triclinic As4 Ga3 In3 P2 (P1), neutral missing As atom (site 3 of 4), 24-atom cell, from the pure elements by r2SCAN-L (remark: doubtful: it includes the strain energy of another functional's geometry) → formation energy 2.09 eV
rhombohedral Pb3 Se2 Sn1 Te2 (R3m), neutral Te-on-Se antisite (next to 6 Pb), 32-atom cell, from the pure elements by PET-MAD-S 1.6 (machine-learned potential) → formation energy 0.39 eV
rhombohedral Ba2 Cu1 F1 O2 (R-3m), neutral missing O atom, 42-atom cell, from the pure elements by DFT-r2SCAN → formation energy 5.13 eV
rhombohedral Ag3 Au1 Ba8 (R-3m), neutral Au-on-Ag antisite, 24-atom cell, from the pure elements by SevenNet-l3i5 (machine-learned potential) → formation energy -1.40 eV
rhombohedral Al7 In6 (R-3m), neutral missing Al atom (12-fold site), 26-atom cell, Al-rich by DFT-r2SCAN (remark: doubtful) → formation energy 0.08 eV
hexagonal As1 C2 Hf4 Sn1 (P-6m2), neutral missing Hf atom (site 1 of 2), 32-atom cell, from the pure elements by MS-B86bl (remark: doubtful: it includes the strain energy of another functional's geometry) → formation energy 5.14 eV
triclinic I10 Ru1 Y6 (P-1), neutral O interstitial, 34-atom cell, from the pure elements by MS0 (remark: doubtful: it includes the strain energy of another functional's geometry) → formation energy -5.11 eV
hexagonal Mo3 Se8 Ti1 (P-6m2), neutral H interstitial, 36-atom cell, from the pure elements by PET-OMAD-S (machine-learned potential) (remark: doubtful: it includes the strain energy of another functional's geometry) → formation energy -0.38 eV
tetragonal Cu4 Pd1 Y5 (P4/mmm), neutral missing Pd atom, 40-atom cell, from the pure elements by PET-OMat-S (machine-learned potential) → formation energy 2.09 eV
monoclinic Nb4 Si3 Ta1 (C2/c), neutral missing Nb atom, 32-atom cell, from the pure elements by SOGGA (remark: doubtful: it includes the strain energy of another functional's geometry) → formation energy 3.81 eV
cubic Al1 Pd7 (Fm-3m), neutral missing Pd atom (next to 2 Al and 10 Pd), 32-atom cell, Al-rich by DFT-HSE06 (remark: doubtful: it includes the strain energy of another functional's geometry) → formation energy 0.84 eV
tetragonal GeP, neutral missing Ge atom, 32-atom cell, Ge-rich by optB88-vdW (remark: doubtful: it includes the strain energy of another functional's geometry) → formation energy 1.16 eV
orthorhombic Cd3 Mg3 O8 Zn2 (Amm2), neutral missing O atom (next to 2 Mg and 4 Zn), 32-atom cell, from the pure elements by PBEsol+D3(BJ) (remark: doubtful: it includes the strain energy of another functional's geometry) → formation energy 5.41 eV
trigonal Al1 Ga1 In4 N6 (P3), neutral missing In atom (site 1 of 2), 36-atom cell, from the pure elements by DFT-r2SCAN → formation energy 6.29 eV
monoclinic S2 Zr1 (C2/m), neutral missing Zr atom (site 1 of 2), 36-atom cell, S-rich by r2SCAN-L (remark: doubtful: it includes the strain energy of another functional's geometry) → formation energy 3.07 eV
monoclinic Pb8 S5 Se3 (Pm), neutral missing Se atom (site 3 of 3), 32-atom cell, from the pure elements by DFT (LDA) (remark: doubtful: it includes the strain energy of another functional's geometry) → formation energy 2.48 eV
orthorhombic Hf1 N1 Ti3 (Pmn2<sub>1</sub>), neutral interstitial Hf, 30-atom cell, from the pure elements by DFT-HSE06 (remark: doubtful: it includes the strain energy of another functional's geometry) → formation energy 3.80 eV
monoclinic Ni2 Pd1 Pt1 (Cm), neutral missing Pd atom, 36-atom cell, from the pure elements by r2SCAN+rVV10 (remark: doubtful: it includes the strain energy of another functional's geometry) → formation energy 1.74 eV
trigonal Al1 O9 Sr3 Ti2 (P-3m1), neutral missing O atom (next to 2 Ti), 45-atom cell, from the pure elements by DFT-PBEsol → formation energy 0.13 eV
monoclinic Al5 Fe10 Ga1 (C2), neutral Fe-on-Al antisite (next to 10 Fe), 32-atom cell, from the pure elements by r2SCAN+rVV10 (remark: doubtful: it includes the strain energy of another functional's geometry) → formation energy 0.56 eV
tetragonal Co1 Ge2 Ru1 Sr1 (I-4m2), neutral interstitial Ru, 25-atom cell, from the pure elements by DFT-PBEsol → formation energy 2.19 eV
tetragonal Ca1 Ir2 Nb2 (I4/mmm), neutral Ca-on-Ir antisite, 25-atom cell, from the pure elements by DFT-PBEsol → formation energy 5.10 eV
tetragonal As2 Ca1 Cu6 (P4/mmm), neutral As-on-Cu antisite (12-fold site), 36-atom cell, from the pure elements by r2SCAN+D4 (remark: doubtful: it includes the strain energy of another functional's geometry) → formation energy -0.40 eV
trigonal Cd2 S5 Se3 Zn6 (P3m1), neutral Se-on-S antisite (site 2 of 5), 48-atom cell, from the pure elements by r2SCAN+SOC (remark: doubtful: it includes the strain energy of another functional's geometry) → formation energy 0.19 eV
tetragonal Al1 Pt5 (P4/mmm), neutral missing Pt atom (site 2 of 3), 54-atom cell, Al-rich by r2SCAN+SOC (remark: doubtful: it includes the strain energy of another functional's geometry) → formation energy 0.82 eV
monoclinic Cd2 Hg2 S5 Zn1 (Cm), neutral missing Cd atom (site 1 of 2), 50-atom cell, from the pure elements by DFT-PBEsol (remark: doubtful) → formation energy 3.42 eV
orthorhombic Al2 Cu1 Ni2 Ti1 (Amm2), neutral B interstitial, 24-atom cell, from the pure elements by DFT-HSE06 (remark: doubtful: it includes the strain energy of another functional's geometry) → formation energy 1.45 eV
delafossite PdCoO2 (R-3m), neutral C interstitial, 28-atom cell, from the pure elements by DFT-HSE06 (remark: doubtful: it includes the strain energy of another functional's geometry) → formation energy 4.27 eV
MgPt2Si2 (C2/m), neutral C interstitial, 30-atom cell, from the pure elements by DFT-HSE06 (remark: doubtful: it includes the strain energy of another functional's geometry) → formation energy 2.70 eV
monoclinic Ag1 Ni1 S4 (P2/c), neutral Ni-on-Ag antisite, 24-atom cell, from the pure elements by r2SCAN+rVV10 → formation energy -0.08 eV
hexagonal Co3 Ga2 Gd1 (P6/mmm), neutral missing Ga atom, 36-atom cell, from the pure elements by DFT-r2SCAN (remark: doubtful) → formation energy 2.29 eV
hexagonal B4 Hf1 Ir3 (P6<sub>3</sub>/m), neutral B-on-Ir antisite, 32-atom cell, from the pure elements by rev-vdW-DF2 (remark: doubtful: it includes the strain energy of another functional's geometry) → formation energy 2.60 eV